DFT results

Calculations on monoclinic PdCrO$_4$ [C2/c] with r2SCAN yield an energy above hull of 15 meV/atom, a cohesive energy of 4.47 eV/atom and a density of 4.19 g/cm³.
Calculations on trigonal Mg$_2$SiO$_4$ [P-3m1] with GW (G0W0 from r2SCAN) yield a computed least direct gap of 8.35 eV, a quasiparticle weight at valence top of 0.81 and a quasiparticle weight at conduction bottom of 0.87. When Mg2SiO4 (forsterite, Pnma) is measured, the band gap is 8.7 eV (300 K, normal-incidence specular reflectance).
Calculations on FeNb2Se6 [C2/m] with HSE06 yield a computed band gap of 0.00 eV.
Calculations on MgAu2Ga2 [P63/mmc] with r2SCAN (remark: metallic, and in good metals electrons carry most of the heat) yield a bulk over shear modulus of 10.2, a longitudinal sound speed of 3.24 km/s, a transverse sound speed of 0.95 km/s, a mean sound speed of 1.09 km/s, a Debye temperature of 120 K and a minimum lattice thermal conductivity of 0.39 W/(m K).
With r2SCAN+U+rVV10, we obtain for triclinic C$_{12}$H$_{18}$Co$_3$N$_4$O$_{18}$ [P-1] a magnetic moment of 0.05 μB per atom.
Calculations on rhombohedral SrBi$_2$FeO$_6$ [R3] with r2SCAN+U yield a site moments (Fe) of 3.97 μB.
With r2SCAN, we obtain for tetragonal YIr$_2$Ga$_2$ [P4/nmm] a width of hyperbolic range of 0.00 eV and a mean interband ε2 from 800 to 2500 nm of 29.
Calculations on trigonal ordered ZrSb$_{0.5}$As$_{0.25}$P$_{0.25}$ [P-3m1] with r2SCAN yield a resistivity times mean free path along worst axis of 57.7 ×10⁻¹⁶ Ω m².